Computed values

compound, space group, system, functional, remark, defect formation energy [eV]
Ta3HfC4, #166, "neutral Hf_Ta, (111) biaxial strain ε = +3%, 32-atom cell, relative to the pure elements", r2SCAN, doubtful: it includes the strain energy of another functional's geometry, -1.16
Ti3SrBa2O9, #99, "neutral V_O (site 6 of 6), 30-site supercell, all Δμ = 0 relative to the elemental phases", LDA, -, 5.49